PBEsol predicts that CuScTe2 in I-42d has a volume of 29.4 Å³/atom.

LDA gives CaCdZn2O4 in P3m1 a formation energy of -1.79 eV/atom.

LAK predicts that ZrPtSi in P-62m has a formation energy of -1.14 eV/atom.

r2SCAN+rVV10 gives Mg2Ge5ZnO8 in P4mm (under 2 GPa pressure) an onset of strong absorption (10 per μm) of 2.952 eV, a reflectance at 589 nm of 21.81 %, a refractive index at 589 nm of 2.743, a refractive index at 193 nm of 1.679 and an extinction coefficient at 193 nm of 1.310.

rSCAN gives ZrSi3CGe3 in P3m1 (remark: doubtful: it includes the strain energy of another functional's geometry) a formation energy of -0.04 eV/atom.

HISS gives Cu4Ni in I4/mmm a density of states within about 0.2 eV of the Fermi level of 0.286 states/eV per atom.

mBEEF gives ZrNi2 in Fd-3m a density of states within about 0.2 eV of the Fermi level of 0.922 states/eV per atom.

HSE06 gives Mn2Zr2CSi2 in I4/mmm a density of states within about 0.2 eV of the Fermi level of 0.325 states/eV per atom, a spin polarisation near the Fermi level of -34.84 % and a largest spin moment on one atom of 3.440 μB.